DFT results

We ran DFT-PBEsol on the band of the rock of NH2 bonded to Si (mixed with the Si-N stretch of NH2 bonded to Si; motion of the slab's own bonds; the higher in wavenumber of 2 such; 5 modes per cell) at the reacting site before the step N-MoF5* + NH3 → N-MoF4(NH2)* + HF (earlier: MoF6 binds at N-H and loses F as HF; one surface proton had also moved) on (0001) surface of β-Si₃N₄ bearing 6.0 NH₂ and 6.0 NH per square nanometer (1.5 nm² per periodic cell) (remark: not checked against measurements; rough, from few k-points) and found that its infrared intensity per cell, sum of the two in-plane polarizations is 720 km/mol.